HSE run on Hg4SeS3 in Pmn21 finished: calculated band gap = 0.30 eV
HSE run on rhombohedral InZnPSe in R3m finished: calculated band gap = 1.72 eV